Calculated properties

the GeH(C₂H₄)⁺ + H dissociation pathway of isolated GeH₂(C₂H₄)⁺ was studied in ωB97M-V//ωB97X-D3(BJ) (remark: not checked against measurements), where its energy change on dissociation at 0 K equals 1.87 eV.

Within transition-state theory on optB88-vdW//r2SCAN+rVV10, the reaction MoOF4 → MoOF4* (between the inhibitors) at a full inhibitor layer of butanethiol (bound by BuSH → C4H9S* + ½ H2; 5.9 per nm²), less one molecule per cell, on bare molybdenum(110) (1.54 nm² cell, gas at 10 Pa) (remark: not checked against measurements; from a constrained structure, not a true saddle; the adsorbed precursor is ionized, so this holds only at about one per cell; the inhibitors move aside, over an unknown barrier; the top may be a constrained point on the way into the layer; with estimated vibrations) is found to have a log10[k(400 °C)/s⁻¹] for the adsorbed precursor state reacting of 10.1.